* Ba2HfOS3 (010) (#71), 12.4 Å film: r2SCAN calculated smallest direct gap 1.680 eV
* cadmium hexafluorozirconate (#225): GW (G0W0@r²SCAN) calculated smallest direct gap 9.986 eV